Relaxed structures from a DFT study of an N vacancy near the interface of Al2SiO5 on GaN(0001)

They can include metastable forms and reference structures, such as a clean host or a free molecule. Learned potentials proposed many of the starting structures, and made any amorphous part.

A periodic cell (Al60Ga150H8N149O152Si30, charge +1), relaxed in HSE06:
549
Lattice="11.037 11.47 0 -11.92 11.47 0 0.5053 -0.5656 23.5528" pbc="T T T"
N -8.335 12.396 0.039
N 3.144 12.397 0.044
N 0.467 1.665 0.067
N 2.694 3.964 0.099
N -3.406 5.554 0.087
N -1.197 7.847 0.079
N -4.244 8.603 0.057
N 7.236 8.603 0.058
N -10.486 10.138 0.052
N 0.993 10.138 0.058
N -2.101 10.872 0.086
N 9.379 10.872 0.085
N 0.024 13.136 0.07
N 2.254 15.436 0.098
N -3.847 17.023 0.086
N -1.638 19.318 0.076
Ga 3.635 7.533 0.533
Ga -3.465 12.198 0.496
Ga 8.018 12.198 0.494
Ga -6.538 12.964 0.498
Ga 4.945 12.967 0.492
Ga -4.35 15.203 0.547
Ga 7.131 15.203 0.547
Ga 3.194 19.007 0.538
Ga -0.794 3.004 0.648
Ga 1.418 5.297 0.635
Ga -1.607 6.006 0.62
Ga -4.787 6.825 0.63
Ga -5.632 9.834 0.565
Ga 5.851 9.835 0.561
Ga -8.662 10.557 0.596
Ga 2.816 10.557 0.591
Ga -1.239 14.477 0.648
Ga -7.413 15.983 0.585
Ga 4.067 15.987 0.584
Ga 0.977 16.772 0.634
Ga -2.048 17.478 0.619
Ga -5.227 18.293 0.63
Ga 0.584 8.33 0.662
Ga -2.546 9.082 0.729
Ga -11.812 11.381 0.722
Ga -0.338 11.383 0.719
Ga -9.679 13.662 0.695
Ga 1.797 13.668 0.692
Ga 0.144 19.804 0.663
Ga -2.984 20.553 0.728
N -3.88 3.741 2.519
N -7.864 7.563 2.537
N 3.615 7.561 2.54
N -5.633 9.882 2.532
N 5.848 9.882 2.534
N -3.451 12.16 2.482
N 8.029 12.16 2.481
N -6.524 12.916 2.482
N 4.958 12.917 2.48
N -4.324 15.211 2.518
N -0.79 2.98 2.596
N 1.426 5.296 2.588
N -1.654 6.04 2.579
N -4.757 6.81 2.588
N 0.561 8.333 2.6
N -2.533 9.101 2.647
N -8.722 10.619 2.56
N 2.757 10.62 2.569
N -11.825 11.38 2.639
N -0.349 11.381 2.642
N -9.629 13.663 2.62
N 1.848 13.665 2.62
N -1.233 14.452 2.596
N -7.411 15.968 2.558
N 4.068 15.968 2.558
N 0.984 16.767 2.587
N -2.097 17.511 2.577
N -5.199 18.28 2.59
N 0.119 19.804 2.596
N -2.974 20.571 2.645
Ga -2.568 2.469 3.172
Ga 2.75 3.996 3.195
Ga -0.337 4.766 3.214
Ga -3.435 5.526 3.182
Ga -6.535 6.291 3.171
Ga 4.946 6.285 3.17
Ga 1.883 7.059 3.233
Ga -1.209 7.816 3.234
Ga -4.327 8.594 3.205
Ga 7.158 8.591 3.204
Ga -7.4 9.341 3.177
Ga 4.087 9.334 3.152
Ga -10.475 10.117 3.238
Ga 0.994 10.115 3.217
Ga -2.135 10.9 3.224
Ga 9.351 10.899 3.224
Ga -5.208 11.658 3.169
Ga 6.278 11.66 3.165
Ga -8.276 12.395 3.197
Ga 3.207 12.408 3.17
Ga 0.081 13.176 3.247
Ga -3.013 13.939 3.173
Ga -6.088 14.698 3.162
Ga 5.394 14.703 3.16
Ga 2.308 15.473 3.193
Ga -0.779 16.24 3.213
Ga -3.875 16.994 3.182
Ga 1.443 18.535 3.234
Ga -1.646 19.287 3.233
Ga 0.527 1.701 3.25
N -2.556 2.464 5.131
N -3.431 5.525 5.143
N -6.532 6.289 5.132
N 4.944 6.294 5.135
N -7.406 9.351 5.143
N 4.075 9.351 5.15
N -5.199 11.653 5.133
N 6.278 11.653 5.132
N -2.998 13.934 5.131
N -6.088 14.702 5.124
N 5.391 14.698 5.124
N -3.874 16.996 5.142
N 0.538 1.696 5.197
N 2.743 3.99 5.156
N -0.335 4.76 5.161
N 1.869 7.065 5.182
N -1.206 7.833 5.184
N -4.321 8.595 5.159
N 7.154 8.596 5.161
N -10.49 10.122 5.186
N 0.991 10.126 5.195
N -2.111 10.892 5.173
N 9.364 10.892 5.172
N -8.288 12.401 5.157
N 3.192 12.412 5.156
N 0.095 13.167 5.195
N 2.301 15.457 5.155
N -0.777 16.23 5.161
N 1.427 18.532 5.181
N -1.653 19.3 5.181
Ga 2.762 10.629 5.676
Ga 0.097 -0.09 5.828
Ga 2.312 2.208 5.809
Ga -0.791 2.977 5.785
Ga -3.88 3.737 5.763
Ga 4.509 4.508 5.768
Ga 1.431 5.267 5.791
Ga -1.661 6.036 5.773
Ga -4.772 6.801 5.764
Ga 6.709 6.799 5.764
Ga -7.835 7.569 5.794
Ga 3.64 7.56 5.79
Ga 0.557 8.336 5.824
Ga -2.557 9.101 5.792
Ga 8.927 9.101 5.792
Ga -5.651 9.867 5.786
Ga 5.84 9.872 5.782
Ga -8.722 10.619 5.818
Ga -0.354 11.391 5.826
Ga -3.44 12.162 5.791
Ga 8.046 12.162 5.791
Ga -6.529 12.926 5.776
Ga 4.961 12.928 5.775
Ga 1.859 13.688 5.806
Ga -1.239 14.452 5.783
Ga -4.325 15.207 5.764
Ga 4.069 15.982 5.767
Ga 0.989 16.743 5.792
Ga -2.104 17.508 5.774
Ga 0.115 19.813 5.825
N -0.785 2.978 7.735
N -3.888 3.725 7.718
N 4.498 4.52 7.724
N 1.434 5.281 7.74
N -1.645 6.044 7.717
N -4.776 6.796 7.716
N 6.698 6.801 7.717
N -7.835 7.561 7.74
N 3.634 7.586 7.74
N -2.547 9.097 7.745
N 8.92 9.097 7.747
N -5.653 9.87 7.741
N 5.803 9.877 7.74
N -3.419 12.158 7.742
N 8.048 12.157 7.741
N -6.539 12.935 7.725
N 4.914 12.905 7.724
N -1.226 14.446 7.734
N -4.323 15.205 7.718
N 4.058 15.974 7.721
N 0.995 16.734 7.739
N -2.093 17.509 7.718
N 0.085 -0.096 7.793
N 2.304 2.206 7.779
N 0.59 8.384 7.78
N -8.732 10.615 7.783
N -0.336 11.374 7.791
N 1.864 13.646 7.775
N 0.123 19.826 7.778
Ga -3.431 5.532 8.302
Ga -5.206 11.667 8.342
Ga 6.276 11.67 8.348
Ga -3.871 17.003 8.305
Ga 0.522 1.697 8.39
Ga -2.544 2.475 8.372
Ga 2.749 4.005 8.391
Ga -0.328 4.759 8.354
Ga -6.537 6.279 8.396
Ga 4.946 6.279 8.402
Ga 1.884 7.054 8.393
Ga -1.208 7.83 8.358
Ga -4.328 8.58 8.357
Ga 7.154 8.576 8.361
Ga -7.411 9.327 8.424
Ga -2.135 10.867 8.423
Ga 9.348 10.87 8.423
Ga -8.28 12.392 8.408
Ga 3.178 12.354 8.403
Ga 0.073 13.174 8.393
Ga -2.989 13.947 8.373
Ga -6.101 14.72 8.36
Ga 5.369 14.713 8.361
Ga 2.313 15.47 8.39
Ga -0.771 16.231 8.354
Ga 1.446 18.524 8.384
Ga -1.649 19.295 8.359
Ga 4.095 9.306 8.45
Ga -10.489 10.137 8.469
Ga 0.984 10.149 8.491
N -3.408 5.543 10.225
N -3.85 17.018 10.23
N -2.531 2.492 10.331
N -0.313 4.755 10.302
N 1.89 7.053 10.318
N -1.174 7.812 10.289
N -4.338 8.567 10.296
N 7.133 8.569 10.296
N -5.211 11.697 10.265
N 6.268 11.696 10.266
N -2.973 13.962 10.332
N -6.109 14.738 10.306
N 5.367 14.729 10.304
N -0.755 16.223 10.302
N 1.451 18.519 10.315
N -1.616 19.282 10.295
N 0.502 1.693 10.353
N 2.737 4.007 10.359
N 4.933 6.263 10.357
N -7.41 9.295 10.377
N 4.062 9.306 10.376
N -2.17 10.86 10.396
N 9.306 10.859 10.401
N -8.282 12.386 10.377
N 3.191 12.368 10.364
N 0.058 13.163 10.351
N 2.296 15.467 10.355
N 4.495 17.722 10.353
N -10.503 10.17 10.482
N 0.981 10.174 10.477
Ga -3.883 3.792 10.85
Ga -1.652 6.037 10.844
Ga -2.091 17.509 10.848
Ga 2.286 2.203 10.884
Ga -4.763 6.775 10.881
Ga 6.717 6.776 10.889
Ga 0.572 8.316 10.94
Ga -5.638 9.883 10.895
Ga 5.852 9.889 10.902
Ga -6.518 12.938 10.936
Ga 4.962 12.935 10.933
Ga 1.839 13.672 10.88
Ga -4.325 15.265 10.853
Ga 0.139 19.791 10.938
Ga -0.778 3.006 10.974
Ga 4.495 4.504 11.044
Ga 1.426 5.297 10.962
Ga -2.573 9.018 10.995
Ga 8.909 9.018 10.995
Ga -0.445 11.416 11.047
Ga 11.044 11.408 11.044
Ga -3.486 12.187 10.96
Ga 8 12.188 10.96
Ga -1.225 14.48 10.977
Ga 4.054 15.974 11.044
Ga 0.986 16.769 10.956
Ga -7.845 7.518 11.104
Ga 3.625 7.511 11.112
Ga -8.665 10.591 11.11
Ga 2.807 10.591 11.129
H -2.437 8.667 12.479
H -2.918 20.115 12.477
O -5.463 10.347 12.603
O 5.991 10.344 12.612
O 2.232 2.093 12.744
O -3.913 3.829 12.696
O -1.689 5.673 12.686
O -4.631 6.405 12.665
O 0.939 8.207 12.738
O 1.793 13.546 12.736
O -4.348 15.299 12.699
O -2.127 17.136 12.689
O -5.073 17.875 12.672
O 0.516 19.65 12.746
O -3.574 12.557 12.827
O 7.897 12.557 12.825
O -6.465 13.295 12.795
O 5.008 13.288 12.789
O -0.398 0.385 12.893
O -0.372 3.164 12.876
O 4.157 4.165 12.914
O 1.174 5.462 12.858
O 3.549 7.08 12.885
O -8.182 10.448 12.877
O 3.288 10.435 12.884
O -0.835 11.847 12.895
O -0.81 14.627 12.876
O 3.71 15.623 12.912
O 0.737 16.92 12.854
O 3.115 18.532 12.877
Al -4.809 13.733 13.416
Al 6.666 13.734 13.413
Al 0.614 1.782 13.513
Al -0.35 4.836 13.488
Al -3.285 5.43 13.498
Al 0.175 13.246 13.514
Al -0.785 16.301 13.488
Al -3.723 16.898 13.5
Al -8.057 13.705 13.601
Al 3.421 13.708 13.602
Al 2.16 6.632 13.803
Al 1.708 18.117 13.784
Al -2.42 11.655 13.882
Al 9.06 11.66 13.878
O -3.334 10.09 14.001
O 8.139 10.096 13.992
Si -5.02 10.075 14.089
Si 6.456 10.077 14.093
Si 0.549 8.816 14.179
Si 0.11 20.284 14.175
Al -5.123 7.039 14.268
Al 6.365 7.04 14.278
Si 4.287 4.757 14.448
O -10.139 10.191 14.443
Si -8.609 10.795 14.375
Si 2.865 10.793 14.382
Si 3.834 16.231 14.441
O -0.985 8.869 14.482
O 1.334 10.195 14.451
O -1.427 20.36 14.455
O -3.351 7.031 14.605
O -5.53 8.644 14.606
O 5.954 8.645 14.613
O -8.468 12.364 14.641
O 3.014 12.361 14.637
O -3.783 18.506 14.606
O 5.566 5.599 14.832
Al -2.646 8.629 14.846
Al 8.838 8.638 14.836
O 5.118 17.066 14.823
O -2.695 4.479 14.858
O -3.146 15.952 14.868
O 2.961 5.503 15.101
O 1.16 7.532 15.062
O -4.798 13.872 15.087
O 6.668 13.877 15.084
O -7.819 14.715 15.131
O 3.649 14.719 15.13
O 2.511 16.979 15.096
O 0.709 19.001 15.066
O 0.782 1.721 15.184
O -5.433 11.177 15.16
O 6.043 11.181 15.162
O 0.349 13.19 15.184
O -0.278 5.255 15.263
O -0.72 16.718 15.262
O -2.194 12.228 15.456
O 9.273 12.233 15.453
O -7.918 10.284 15.832
O 3.558 10.283 15.836
Si -1.705 4.762 16.026
Si -2.145 16.229 16.027
Al 0.106 6.761 16.429
O -2.869 9.233 16.412
O 8.615 9.244 16.402
Al -0.335 18.228 16.431
Al 1.088 0.847 16.576
Al -6.298 11.091 16.645
Al 5.179 11.097 16.648
Al 0.644 12.313 16.577
Si -5.231 13.906 16.583
Si 6.243 13.91 16.582
Al -8.261 13.867 16.745
Al 3.207 13.875 16.749
O -6.594 12.985 16.839
O 4.879 12.99 16.84
O -1.37 3.379 16.855
O -10.693 10.599 16.88
O 0.785 10.597 16.887
O -1.808 14.845 16.854
O 1.766 3.517 16.97
Al 2.778 5.038 16.971
O -1.778 6.118 16.951
Al -2.419 12.821 17.008
Al 9.056 12.821 17.007
O 1.33 14.985 16.97
Al 2.339 16.515 16.966
O -2.215 17.584 16.953
O -5.315 15.354 17.231
O 6.165 15.358 17.231
O -9.209 12.461 17.301
O 2.268 12.46 17.3
O 1.472 6.19 17.414
O -0.303 8.165 17.384
Al -8.811 10.643 17.382
Al 2.667 10.644 17.387
O 1.028 17.659 17.417
O -0.748 19.638 17.376
O -4.127 13.086 17.538
O 7.347 13.087 17.536
Al 0.23 3.249 17.699
O 4.011 3.882 17.744
O 3.896 6.608 17.703
Al -0.207 14.718 17.699
O 3.57 15.358 17.745
O 3.453 18.079 17.7
O -4.766 6.774 17.752
O 6.714 6.771 17.755
Si -3.327 9.699 17.829
Si 8.154 9.701 17.822
O -4.936 10.135 17.77
O 6.543 10.134 17.767
O -0.169 1.395 17.875
O -0.608 12.864 17.876
Si 0.408 9.433 17.968
Si -0.035 20.904 17.96
Al -3.042 6.733 18.227
O -9.445 9.058 18.183
O 2.036 9.058 18.189
O -7.257 10.8 18.204
O 4.223 10.802 18.207
O -2.539 11.186 18.224
O 8.937 11.189 18.222
Al -3.481 18.201 18.228
Si -6.158 6.895 18.534
Si 5.321 6.893 18.536
Al 2.418 7.327 18.451
Al 1.976 18.797 18.451
Al -6.361 15.549 18.602
Al 5.118 15.553 18.601
O -3.022 8.443 18.814
O 8.459 8.443 18.804
O -0.159 4.101 19.16
Al -6.033 10.057 19.216
Al 5.448 10.056 19.215
O -0.221 10.2 19.205
Al -1.161 11.621 19.25
Al 10.318 11.622 19.247
O -0.599 15.569 19.159
O -0.664 21.671 19.198
O -2.637 5.314 19.272
O -6.509 8.302 19.281
O 4.971 8.301 19.284
O -3.077 16.782 19.273
Al -4.379 13.2 19.399
Al 7.099 13.201 19.397
O -2.315 2.548 19.47
O -2.754 14.016 19.471
O 5.372 5.58 19.561
O -5.723 14.286 19.65
O 5.755 14.287 19.649
O 4.932 17.052 19.56
Si -1.709 4.093 19.664
Si -2.148 15.561 19.665
O -4.817 11.55 19.979
O 6.66 11.549 19.977
O 2.072 6.963 20.055
O 1.629 18.431 20.054
O -0.789 0.903 20.899
O -1.23 12.373 20.901
O -6.129 10.02 21.079
O 5.349 10.02 21.079
O 1.419 2.57 21.326
O -1.345 3.821 21.293
O 2.323 4.727 21.325
O -2.086 7.3 21.32
O -10.177 11.097 21.317
O 1.302 11.097 21.323
O 0.98 14.041 21.327
O -1.785 15.29 21.294
O 1.882 16.199 21.325
O -2.529 18.771 21.318
O -5.129 7.492 21.361
O 6.348 7.491 21.364
O -8.555 9.038 21.38
O 2.925 9.04 21.387
O -3.444 9.842 21.357
O 8.033 9.84 21.355
O 7.22 13.45 21.351
O -4.257 13.451 21.352
O -7.311 14.093 21.426
O 4.168 14.091 21.427
Al -2.041 2.148 21.527
Al -5.819 5.873 21.515
Al 5.658 5.871 21.516
O 0.305 6.036 21.493
Si 2.404 6.357 21.503
O 4.043 6.679 21.52
Al -6.873 8.435 21.537
Al 4.607 8.433 21.535
O 0.231 8.651 21.474
Si -4.724 10.793 21.482
Si 6.754 10.793 21.48
Al -2.482 13.618 21.529
Si -5.681 14.407 21.518
Si 5.798 14.407 21.516
O -5.23 15.95 21.512
O 6.248 15.95 21.511
O -0.141 17.505 21.49
Si 1.966 17.829 21.503
O 3.603 18.15 21.516
O -0.212 20.121 21.468
Al 0.466 4.234 21.591
Al 0.025 15.706 21.592
Al -3.551 8.128 21.71
Al 7.927 8.127 21.712
Al 0.831 0.992 21.763
Al 3.05 3.209 21.805
Si -9.961 9.592 21.829
Si 1.518 9.592 21.834
Al 0.389 12.464 21.764
Al 2.609 14.682 21.804
Si -0.602 7.318 21.876
Si -1.044 18.789 21.873
H -2.939 5.003 22.621
H -1.593 10.225 22.623
H 9.891 10.225 22.621
H -7.883 11.832 22.573
H 3.594 11.833 22.578
H -3.381 16.472 22.621
N -4.743 11.126 23.256
N 6.736 11.126 23.256
N -2.012 1.934 23.429
N 2.313 6.524 23.384
N -2.454 13.404 23.43
N -5.606 14.16 23.425
N 5.873 14.162 23.425
N 1.872 17.996 23.381
N 0.211 4.173 23.528
N -6.007 5.717 23.541
N 5.472 5.715 23.543
N -6.85 8.741 23.504
N 4.629 8.741 23.509
N -0.23 15.644 23.528
